DFT results

Within r2SCAN, P at the O position in tetragonal perovskite lead titanate (Wyckoff position 2c, coordinated by 2 Ti at an average distance of 1.97 Å) is found to have a shortest P–Ti separation, defect charge -1 of 2.28 Å and a distance of the P atom from the lattice site, charge -1 of 0.25 Å.